{"compound": "α-Ta2C", "space_group": "P-3m1", "system": "Ti substituting for Ta, 1 in 18", "method": "GGA-PBEsol", "lattice parameter a [Å]": 3.093, "c-axis length [Å]": 4.920, "average distance from the impurity site to the 3 nearest atoms [Å]": 2.154, "change in cell volume per atom [%]": -0.307}
{"compound": "GaIn2NAs2", "space_group": "I-4m2", "system": "(100) face, 6.0 Å film", "method": "GGA-PBE", "average nearest-neighbor distance ⟨d_NN⟩ [Å]": 2.348, "slab thickness d between the centres of the outermost atoms [Å]": 4.856, "closest atom–atom distance [Å]": 2.181}
{"compound": "Cs2PtF6", "space_group": "Fm-3m", "system": "neutral F vacancy, 36-atom cell", "method": "PW91", "net magnetic moment of the simulation cell (spin only) [Bohr magnetons]": 1, "max. atomic spin moment m_s [Bohr magnetons]": 0.645}
{"compound": "Pb4TeSSe2", "space_group": "P4mm", "system": "(110) face, 9.2 Å film", "method": "GGA-PBE", "VBM depth below vacuum [eV]": 4.36}